## orthorhombic TiNbW2Al12 intermetallic in Fmmm, #69, Ga on the Al site (GaAl) (next to 8 Al, 1 Nb, 1 Ti and 2 W), on 1 of 24 sublattice sites
PBEsol results
electronic density of states near the Fermi level (within about 0.4 eV): 0.322 states/eV per atom

## orthorhombic ordered IrGe0.25Si0.75 in Pmc21, #26, As on the Si site (AsSi) (site 2 of 3), doped with 16.7% arsenic
PBEsol results
electronic density of states near the Fermi level (within about 0.4 eV): 0.399 states/eV per atom

## Pt2GeSi in P21/m, As substituting for Ge, 25% As
PBEsol results
electronic density of states near the Fermi level (within about 0.4 eV): 0.324 states/eV per atom

## trigonal NbSiC2 in P3m1, #156
vdW-DF-cx results
electronic density of states near the Fermi level (within about 0.4 eV): 0.324 states/eV per atom

## monoclinic TaSnS2Se2 in Pm, #6, Sb on the Se site (SbSe) (next to 2 Sn and 1 Ta), on 1 of 8 sublattice sites
LDA results
electronic density of states near the Fermi level (within about 0.4 eV): 0.290 states/eV per atom

## LiRhAl2 in Fm-3m, Cd substituting for Al, 1 in 16
vdW-DF-cx results
electronic density of states near the Fermi level (within about 0.4 eV): 0.372 states/eV per atom

## orthorhombic ordered Zr0.5Ti0.5Si2 in F222, #22, Hf on the Zr site (HfZr), on 1 of 6 sublattice sites
PBE results
electronic density of states near the Fermi level (within about 0.4 eV): 0.360 states/eV per atom

## monoclinic Al3V3C4O4 in Pm, #6, neutral O vacancy (Vac(O)) (next to 3 V), 28 atoms/cell
r2SCAN results
electronic density of states near the Fermi level (within about 0.4 eV): 0.229 states/eV per atom
spin polarisation in the vicinity of the Fermi level: 65.98 %
net magnetic moment of the simulation cell (spin only): 5.236 μ_B
maximum site-projected spin moment: 1.208 μ_B

## trigonal Sn3CGe2 in P3m1, #156, neutral Ge self-interstitial (Ge(i)), 24 atoms/cell
LDA results
electronic density of states near the Fermi level (within about 0.4 eV): 0.279 states/eV per atom

## GeSi3C3Sn in P3m1, N substituting for C (next to 3 Si and 1 Sn), 8.33% N
LDA results
electronic density of states near the Fermi level (within about 0.4 eV): 0.180 states/eV per atom

## TaWCN in Pmm2, Se substituting for C, 1 in 8
r2SCAN results
electronic density of states near the Fermi level (within about 0.4 eV): 0.123 states/eV per atom

## trigonal ordered W0.5Mo0.5N in P3m1, #156, neutral Mo-on-W antisite defect (MoW), biaxial ε_∥ = +1% on (0001), 36 atoms/cell
optB88-vdW results
electronic density of states near the Fermi level (within about 0.4 eV): 0.585 states/eV per atom

## orthorhombic VSnO4 (vanadium tin oxide) in Cmmm, #65, neutral vanadium vacancy (Vac(V)), 24 atoms/cell
LDA results
remark: doubtful
electronic density of states near the Fermi level (within about 0.4 eV): 0.192 states/eV per atom

## trigonal ordered Si0.5Ge0.375Sn0.125 in P3m1, #156
PBEsol results
electronic density of states near the Fermi level (within about 0.4 eV): 0.119 states/eV per atom

## monoclinic HfTi2NbN4 (hafnium titanium niobium nitride) in C2/m, #12, Zr on the Hf site (ZrHf), doped with 25% zirconium
PBEsol results
remark: doubtful: a reported test of magnetic order or of stability may not show what is said of it
electronic density of states near the Fermi level (within about 0.4 eV): 0.383 states/eV per atom

## 6R-TaS2 in R3m, #160, neutral interstitial B (B(i)), 24 atoms/cell
r2SCAN+rVV10 results
electronic density of states near the Fermi level (within about 0.4 eV): 0.388 states/eV per atom